DFT results

MgTiO3(10−14) (ilmenite type)/Rh(001) interface by r2SCAN+rVV10 → vertical distance across the interface 1.56 angstrom
Au(001) on CaF2(110) (fluorite structure) by r2SCAN+rVV10 → vertical distance across the interface 2.74 angstrom